DFT results

r2SCAN meta-GGA gives a Zn atom (bonded to 4 O; 3.25 Å from the defect) at an O vacancy (charge +2; the missing O was bonded to 3 In and 1 Zn; nearest metals In at 1.8 Å, Zn at 2.2 Å, In at 2.4 Å, In at 2.6 Å and Zn at 3.3 Å) in amorphous phase of InGaZnO4 (270 K/ps quench) (remark: such values missed their lab check; a learned potential made the glass; includes a lasting rearrangement of the glass) a ⁶⁷Zn NQCC (C_Q) of 21.3 MHz and an EFG asymmetry parameter η of 0.70.
r2SCAN meta-GGA gives a Zn atom (bonded to 3 O; to 4 O without the defect; 3.84 Å from the defect) at interstitial H (charge -1; as a hydroxyl; nearest metals Zn at 2.5 Å, In at 2.7 Å, Ga at 2.7 Å, Ga at 2.9 Å and Ga at 3.0 Å) in amorphous In-Ga-Zn oxide (In:Ga:Zn = 2:1:2) (remark: such values missed their lab check; a learned potential made the glass; it may ionize in a larger cell; metals trap two of the electrons, and in HSE06 such forms are almost never as stable as charge +1; includes a lasting rearrangement of the glass; the sign means little, as η is near 1) a ⁶⁷Zn NQCC (C_Q) of 16.7 MHz and an EFG asymmetry parameter η of 0.96.
r2SCAN meta-GGA predicts that a Zn atom (bonded to 4 O; 3.26 Å from the defect) at interstitial H (charge -1; as a hydroxyl; nearest metals Zn at 2.2 Å, Zn at 2.7 Å, In at 2.7 Å, Zn at 2.7 Å and Zn at 2.8 Å) in amorphous In-Ga-Zn-O (In:Ga:Zn = 1:1:4) (remark: such values missed their lab check; a learned potential made the glass; it may ionize in a larger cell; metals trap two of the electrons, and in HSE06 such forms are almost never as stable as charge +1) has a ⁶⁷Zn NQCC (C_Q) of -10.7 MHz and an EFG asymmetry parameter η of 0.60.
HSE06 on r²SCAN geometries predicts that a Zn atom (bonded to 4 O; 3.91 Å from the defect) at an O vacancy (charge 0; the missing O was bonded to 2 Ga and 1 Zn; nearest metals Ga at 1.6 Å, Ga at 1.6 Å, Zn at 2.9 Å, Zn at 3.4 Å and Zn at 3.4 Å) in amorphous Ga-Zn oxide (Ga:Zn = 1:2) (remark: such values missed their lab check; a learned potential made the glass; includes a lasting rearrangement of the glass) has a ⁶⁷Zn NQCC (C_Q) of -21.5 MHz.